Simulation summary

Ge1 Hf3 O8 (No. 115), in the Hf3ZrO8 lattice; GW (G0W0 from PBE); calculated Eg^dir 1.961 eV